Computed values

1. a-Al2O3 with a surface OH coverage of 7.2 per nm², reaction HfCl4 → HfCl3* + Cl*, 1.11 nm² cell: optB88-vdW//r²SCAN+rVV10 (remark: not checked against measurements; one patch of a glass that a learned potential made; other bonds change too; the product is barely a minimum; the slab has a lower form) reaction energy to the adsorbed products, relative to the separated reactants -2.30 eV
2. LiCu2Ge [Fm-3m]: DFT (PBEsol) (remark: not checked against measurements) combined area of the spin-up and spin-down Fermi surfaces 33.2 Å⁻², average Fermi velocity 11.1 ×10⁵ m/s, g(E_F), electronic density of states per atom at the Fermi level 0.230 states/(eV atom)
3. zircon-type ZrSiO4, vacancy on the Zr sublattice, charge -3, spin 1/2, about Cs symmetry, nucleus: O with 1 Si at 1.63 Å and 2 Zr at 2.13 to 2.32 Å, 2.86 Å from the atom with the most spin, mean of 2 alike: hybrid DFT (HSE06) (remark: this charge is never the stable one; the state is in doubt) ¹⁷O principal hyperfine coupling constant (smallest in magnitude) -0.21 MHz, intermediate-magnitude principal value of the ¹⁷O hyperfine tensor -0.33 MHz, ¹⁷O A-tensor eigenvalue of largest magnitude -11.0 MHz, core spin-polarisation contribution to A_iso(¹⁷O) 2.70 MHz
4. isolated Ne⁰–Pb⁰ atom pair, lowest electronic state found, relative to the separate atoms: scalar-relativistic CCSD(T) (remark: not checked against measurements; lacks spin-orbit coupling, which matters here) energy relative to the separated atoms at R = 2.6 Å 0.112 eV, energy relative to the separated atoms at R = 2.8 Å 0.032 eV
5. the reaction CHCHCHO* + O* → CCHCHO* + OH* on Cu(111): harmonic transition-state theory on r²SCAN+rVV10//rev-vdW-DF2 (remark: the same calculation in rev-vdW-DF2 missed its lab check on barriers) log10(k_f/s⁻¹) at 200 °C, per site at unit coverages 3.9, log10(k_f/s⁻¹) at 300 °C, per site at unit coverages 5.6, log10(k_f/s⁻¹) at 400 °C, per site at unit coverages 6.7, log10 of the reverse rate constant in s⁻¹ at 300 °C, per site at unit coverages 3.4
6. gas-phase reaction SiMe3I → SiMe3 + I: a collision-limit estimate on r²SCAN-D4//PBE0-D3(BJ) (remark: not checked against measurements) common logarithm of an upper bound on the high-pressure-limit rate constant in s⁻¹ at 200 °C -19.2, common logarithm of an upper bound on the high-pressure-limit rate constant in s⁻¹ at 300 °C -12.9, common logarithm of an upper bound on the high-pressure-limit rate constant in s⁻¹ at 400 °C -8.5
7. Ru(0001) (clean surface), reaction Hf(NMe2)4 → C8H23HfN4* + H* (by C-H scission; Hf(NMe2)4 = tetrakis(dimethylamido)hafnium) at a full inhibitor layer of C6H6 (bound by C6H6 → C6H6*; 2.5 per nm²), less one molecule per cell,, 1.57 nm² cell, gas at 10 Pa: transition-state theory on optB88-vdW//r²SCAN+rVV10 (remark: not checked against measurements; an unconfirmed saddle; assumes that the H is carried off; no path to this product was searched; the inhibitors move aside, over an unknown barrier; with estimated vibrations) log₁₀ of the net reaction rate per surface site (s⁻¹) at 150 °C, side reactions ignored -2.1, log₁₀ of the net reaction rate per surface site (s⁻¹) at 250 °C, side reactions ignored -2.9, log₁₀ of the net reaction rate per surface site (s⁻¹) at 350 °C, side reactions ignored -3.5
8. FSG dielectric (SiOF) with [F] = 7 at.% (Si36F8O68), reaction Si-O + H2O → Si-OH + H-O of one molecule with one Si-O bond, at one 1.62 Å bond picked as typical, with the attacked Si bonded to 4 O, and the leaving O to 2 Si at an angle of 135° to the bond: PBE0-D3(BJ) on r²SCAN+rVV10 geometries (remark: the glass is a bond-switching model) theoretical E_g(Γ) before the molecule arrives 8.45 eV, theoretical E_g (supercell, Γ, pre-reaction complex) 8.05 eV, theoretical transition-state band gap at Γ 8.16 eV, theoretical zone-center band gap of the reacted supercell 8.38 eV